1. O vacancy near the SiO2 interface on the polar faces of 4H-SiC (model 3), depth 0.8 Å from interface 1 into amorphous SiO2, 4H-SiC Si face (0001), site bonded to 2 Si: HISS (remark: one site in one model; the carrier is trapped on other atoms nearby; the same calculation in HSE06 missed its lab check) effective correlation energy U for defect charge q = 0 4.84 eV